Computed values

| compound | system | theory | remark | E_seg,FS referenced to a substitutional solute in bulk CoSi2, solute on the Ru fracture surface, negative if attractive [eV] |
|---|---|---|---|---|
| Ti incorporated on the Si sublattice where Si-terminated CoSi2(111) meets Ru(0001) in a coincidence lattice | one solute atom per 0.86 nm², matched at 7:13 surface cells, rotated by 5.2°, Ru strained by 2% and 2% | r2SCAN | not checked against measurements; an idealized interface, with no sites tried inside the Ru; the conductor would break within itself first | 1.40 |